Calculated properties

| Compound | Symmetry | System | Functional | Remark | Result |
|---|---|---|---|---|---|
| an isolated pair of neutral Rb and Lu atoms | - | lowest electronic state found, relative to the separate atoms | scalar-relativistic MP2 | not checked against measurements | two-body interaction energy at 1 Å separation 216.6 eV; two-body interaction energy at 1.1 Å separation 142.3 eV; two-body interaction energy at 1.2 Å separation 94.42 eV; two-body interaction energy at 1.3 Å separation 63.91 eV; two-body interaction energy at 1.4 Å separation 44.14 eV; two-body interaction energy at 1.5 Å separation 31.03 eV |
| initially clean Al(111) after adsorption of 1.2 Br atoms per nm² | - | reaction 1/2 Br2(g) → Br(surface), simulation cell with a 0.83 nm² cross-section parallel to the surface | rev-vdW-DF2//r2SCAN+rVV10 | r2SCAN+rVV10 missed its lab check | mean ΔE_rxn from zero up to this coverage -1.81 eV |
| splitting of CH₃N(C)CH* into co-products CH₃NC* and CH* on the (111) face of nickel | - | - | RPBE//rev-vdW-DF2 | not checked against measurements | energy change of the surface reaction, each species adsorbed on its own -1.06 eV |
| initially bare CoSi2(111), ending in a Si-Co-Si trilayer, after adsorbing 24.6 F per nm² | - | reaction F(g) → F(surface), simulation cell with a 1.10 nm² cross-section parallel to the surface | RPBE//r2SCAN+rVV10 | not checked against measurements; a rebuilt layer, which a real surface needn't reach | mean ΔE_rxn from zero up to this coverage -4.47 eV |
| a-Si₃N₄ surface bearing 4.3 NH₂ groups and 4.3 NH groups per nm² | - | reaction N-H* + HfCl4 → N-HfCl3* + HCl at a full inhibitor layer of HCOOH (bound by HCOOH + NH2* → CHO2* + NH3; 4.3 per nm²), less one molecule per cell,, 1.16 nm² slab cell, gas phase at 10 Pa | transition-state theory on optB88-vdW//r2SCAN+rVV10 | not checked against measurements; its edge-sharing tetrahedra may be unusually reactive; one patch of a glass that a learned potential made; the slab has a lower form; with estimated vibrations | log10 of net reaction events per site per second at 150 °C, disregarding competing reactions -5.8; log10 of net reaction events per site per second at 250 °C, disregarding competing reactions -1.8; log10 of net reaction events per site per second at 350 °C, disregarding competing reactions -0.6 |
| Mo | Im3̄m, cubic | free-standing (110) slab, 1.34 nm thick,, 6-monolayer film, J ∥ [11̄1̄], 300 K | PBEsol on rescaled r2SCAN geometries | not checked against measurements | ballistic conductance per unit width 24.5 G₀/nm; area-normalized ballistic conductance 1.43 ×10¹⁵ S/m²; ballistic conductance per unit area normalised by its bulk value 1.11; fraction of bulk conductivity at the same constant scattering time 0.910 |
| HfF₄ surface with (100) orientation | - | reaction Hf(hfac)3* + F* → Hf vacancy + HfF(hfac)3(g) at a top Hf atom (originally bonded to 6 F), simulation cell with a 1.52 nm² cross-section parallel to the surface | ωB97M-V//r2SCAN+rVV10 | not checked against measurements; a state may be metastable; crowded by its periodic images | energy to desorb the etch product 3.63 eV |
| P-doped silica glass (PSG, atomic P/Si = 1/8, Si₃₂P₄O₇₄ supercell) | - | reaction Si-O + H2O → Si-OH + H-O of one molecule with one Si-O bond, one bond chosen as representative, 1.62 Å long, coordination 4 O at the attacked Si and 2 Si at the leaving O, angle at that O 148° | rev-vdW-DF2 on r2SCAN+rVV10 geometries | not checked against measurements; the glass is a bond-switching model | energy of the unreacted molecule adjacent to the bond vs. the isolated molecule and guest-free glass -0.12 eV |
| gas-phase dissociative ionization e⁻ + SiCpMe → SiCp + CH3⁺ + 2 e⁻ | - | - | r2SCAN-D4//ωB97X-D3(BJ) | not checked against measurements | thermochemical reaction threshold ΔE(0 K) 12.84 eV |
| Cu₃Al | Pmmn, orthorhombic | complex of one Cu atom on an Al site and one Al vacancy, with b the longer of the a and b axes | r2SCAN + transition-state theory with r2SCAN vibrations | this method missed its lab check on diffusion in compounds; its lowest form is Cu vacancy plus 2 × Cu on Al's site | lg D of the migrating defect in the [010] direction (b axis), D in cm² s⁻¹, 300 °C -11.4 |
| amorphous InGaZnO4 (cooled at 3 K/ps) | - | Ga atom (bonded to 4 O at 1.79 to 1.88 Å), defect-free, quenched sample 7 | r2SCAN with semicore states | such values missed their lab check; a learned potential made the glass | ⁷¹Ga C_Q -19.3 MHz |
| decomposition of surface-bound H₂O₂ to 2 surface-bound OH fragments on the Ir(111) facet | - | - | rev-vdW-DF2 | - | TS bond distance of the cleaving O–O bond 1.58 Å; ν‡ (magnitude of the imaginary frequency, fixed slab) 266 cm^-1; q_Bader(ads) at the TS -0.02 e; ZPE correction to E_a,fwd -0.03 eV |
| Si | - | Hᵢ-Feᵢ pair, charge +1, spin 1, about Cs symmetry, nucleus: Si with 4 Si at 2.35 to 2.38 Å and 1 Fe at 2.83 Å, 2.83 Å from the atom with the most spin, mean of 2 alike | r2SCAN on HSE06 geometries | - | net unpaired spin inside the atomic Voronoi polyhedron -0.010 electrons |
| a-InGaZnO (In:Ga:Zn = 1:2:1) | - | Ga atom (neighbours O at 1.83, 1.85, 1.87 and 1.87 Å; nearest metal Zn at 2.87 Å; 2.39 Å from the defect) at interstitial H (charge +1; as a hydroxyl; nearest metals Ga at 2.4 Å, Zn at 2.7 Å, In at 2.7 Å, Ga at 2.8 Å and In at 3.0 Å) | r2SCAN | not checked against measurements; a learned potential made the glass; without the cell's charged background, about 0.2 eV higher per unit of positive charge; with the core hole its sign may differ | initial-state Ga 1s core-level binding energy shift relative to the Ga average in the defect-free film 0.84 eV; ΔE_B(Ga 1s, initial state) with respect to the same site in the defect-free cell 0.62 eV |
| gaseous SnH2Cl | - | name: chlorodihydridotin | ωB97X-D3(BJ) | - | centre-to-ligand Sn–H distance 1.715 Å; tin–chlorine distance 2.332 Å; θ(Cl–Sn–H) 105 deg; hydrogen–tin–hydrogen angle 112 deg |
| Ag | Fm3̄m, cubic | vanadium at a substitutional site | r2SCAN + defect scattering theory | - | dρ_0/dc (c → 0) 6.91 μΩ cm per at.% |
| interstitial O in amorphous In-Ga oxide (In:Ga = 1:1) | - | at a site where it rests at charge 0 as a peroxide ion, with O bonded to Ga at 1.95 Å, and O bonded to Ga at 1.92 Å, Ga at 1.96 Å | r2SCAN | a learned potential made the glass; not checked against measurements, and a related check on crystals missed; the RPA puts such levels lower in energy; one site in one model | (0/-2) defect level below the bottom of the conduction band 0.87 eV |
| amorphous Al₂O₃ with 7.2 F/nm² | - | reaction Al* + 3 F* + 3 Hhfac(g) → Al vacancy + Al(hfac)3(g) + 3 HF(g) at a top Al atom (originally bonded to 2 O and 2 F), simulation cell with a 1.11 nm² cross-section parallel to the surface | rev-vdW-DF2//r2SCAN+rVV10 | r2SCAN+rVV10 missed its lab check on which materials etch; one patch of a glass that a learned potential made; the surface is metastable, as it has a lower form | net reaction energy per atom removed 1.54 eV |
| unsupported 6-cation-layer (001) slab cleaved from ferroelectric o-Hf₀.₅Zr₀.₅O₂ (Pca21) | - | polar axis c, Hf and Zr in alternate planes, with 2 × (O replaced by NH) on each face per 26 Å² cell, faces named by its polarization as cut | r2SCAN+rVV10 | not checked against measurements; the film left that phase as it relaxed, and what it became depends on the search | ⟨M–O⟩ bond length of 3-coordinated O at the negative polar (P⁻) termination 2.07 Å; average net Bader charge of O with 3 cation neighbors at the P− surface -1.29 e |
| Sb_Se defect in a free-standing InSe monolayer | - | - | HSE06 | such sites, shapes and spins missed their lab check | net spin polarization N_↑ − N_↓ in the +1 charge state 0.0 μ_B; nearest-neighbor Sb–In distance in charge state +1 2.75 Å; Sb Bader charge, charge state +1 -0.25 e; net spin polarization N_↑ − N_↓ in the 0 charge state 1 μ_B; nearest-neighbor Sb–In distance in charge state 0 2.77 Å; Sb Bader charge, charge state 0 -0.34 e |
| GaN(10-10), with one F on each top Ga and one H on each top N | - | etch step *GaF + *N + HF(g) + H2O(g) → *GaF-F + *N-H + H2O(g) (HF splitting its H-F bond over GaF and N, with H2O as the proton's relay), simulation cell with a 0.99 nm² cross-section parallel to the surface | r2SCAN+rVV10 | - | bond length of the newly formed Ga–F bond in the product state 1.77 Å; bond length of the newly formed N–H bond in the product state 1.01 Å |
| ZnSe | - | Fe_Zn center | DD-RSH-CAM | this method missed its lab check on levels | ZPL (e⁻ capture at q = +1) 2.48 eV; lattice relaxation energy for electron capture by the +1 charge state 0.30 eV; avg. phonon energy (e⁻ capture at q = +1) 27 meV; lower bound on the electron–phonon coupling strength (Huang–Rhys S) for electron capture at defect charge +1 11.4; classical barrier height E_b for radiationless electron capture at defect charge +1 3.91 eV; photoluminescence peak energy for radiative recombination of a conduction-band electron with the defect in charge state +1 2.18 eV |
| InSb | F4̄3m, cubic | intrinsic SF on (111), ε_⊥ = +3% (tension positive), energies as enthalpies at the resulting constant normal stress | HSE06 on r2SCAN geometries | the cell has little or no gap | electron potential-energy step across the fault, towards the cation face -0.002 eV |
| Ta2AlC MAX phase | P63/mmc | - | r2SCAN | not checked against measurements | ħ²ω_p² (Drude, E ∥ a) 34.6 eV²; squared Drude plasma frequency (ħω_p)² along c 6.44 eV² |
| reaction AlCpCl* → AlCl* + (Cp)* on Al/Sc-terminated Al3Sc(111) | - | - | harmonic transition-state theory on r2SCAN+rVV10//rev-vdW-DF2 | the same calculation in rev-vdW-DF2 missed its lab check on barriers | log10 of the forward rate constant in s⁻¹ at 200 °C 8.7; log10 of the forward rate constant in s⁻¹ at 300 °C 9.3; log10 of the forward rate constant in s⁻¹ at 400 °C 9.7; log10 of the reverse reaction rate per site in s⁻¹ at unit coverages and 300 °C 3.5 |
| N on O's site in amorphous In-Zn oxide (In:Zn = 5:1) | - | mean over sites | HSE06 | a learned potential made the glass; not checked against measurements, and a related check on crystals missed; a single hole may be bound too weakly | effective correlation energy U -0.05 eV |
| Ni₅Al₃ | Cmmm, orthorhombic | O substituting for Ni in an off-center position, Ni site at Wyckoff position 4e, cell with a < b | PBEsol + defect scattering theory | not checked against measurements | direction-averaged residual resistivity per atomic percent in the dilute limit 29.6 μΩ cm per at.% |
| Cu | Fm3̄m, cubic | atomic H_ads on the (111) face, H in an fcc hollow at the {100}-microfaceted (A) step of unreconstructed (557), coordinated to 1 step-edge Cu and 2 terrace Cu, terrace width 12.4 Å, H spacing 7.6 Å along the step | RPBE on rescaled PBEsol geometries | not checked against measurements | ΔE vs. lowest-energy terrace site 0.01 eV |
| RuZn₃ | I4/mmm, tetragonal | - | r2SCAN+rVV10//rev-vdW-DF2 | not checked against measurements | enthalpy of formation -0.18 eV/atom |
| the gas-phase dissociation InH2(NH2)⁺ → InH(NH2) + H⁺ | - | - | ωB97M-V//ωB97X-D3(BJ) | not checked against measurements | energy of dissociation at 0 K 7.97 eV |
| a-InGaZnO (In:Ga:Zn = 1:4:1) | - | O vacancy holding one H (charge 0; as H on metal; the missing O was bonded to 1 In, 1 Ga and 1 Zn; nearest metals Ga at 1.7 Å, In at 1.8 Å, Zn at 2.1 Å, Ga at 3.5 Å and Zn at 3.6 Å) | HSE06 on r2SCAN geometries | not checked against measurements; a learned potential made the glass; it may ionize in a larger cell; this form is never the stable one in HSE06 | RMS field spread σ_B of the whole In, Ga and H EPR hyperfine pattern about its center of gravity 198.6 mT; standard deviation of the full EPR spectrum due to In, Ga and H hyperfine splittings excluding the largest-contributing nucleus 46.8 mT; spin participation number divided by the number of atoms in the cell (N ≈ 170) 0.047 |
| the Si adatom on Si/Zr-terminated C49 ZrSi2(001) | - | ideal cut | r2SCAN | not checked against measurements; uses lower magnetic states in which it wasn't relaxed; this ideal face wouldn't be stable in equilibrium | effective formation energy at 300 °C relative to the stoichiometric bulk crystal -0.79 eV |